formula	system	functional	remark	total cross section for ionization by electron impact at 12 eV [Å²]	total cross section for ionization by electron impact at 15 eV [Å²]	total cross section for ionization by electron impact at 20 eV [Å²]	total cross section for ionization by electron impact at 30 eV [Å²]	total cross section for ionization by electron impact at 50 eV [Å²]	total cross section for ionization by electron impact at 70 eV [Å²]
gaseous VO2Cl	name: chlorodioxovanadium	binary-encounter-Bethe (BEB) theory on Hartree-Fock orbitals with an ωB97M-V threshold	not checked against measurements; its ionization threshold is unsure; Hartree-Fock's electronic state may differ from DFT's	0.0259	0.510	2.28	4.92	7.37	8.14
gaseous Si(iPr)Cl3	name: trichloro(isopropyl)silane	binary-encounter-Bethe (BEB) theory on Hartree-Fock orbitals with an ωB97M-V threshold	not checked against measurements	0.153	1.57	6.04	12.6	18.0	19.1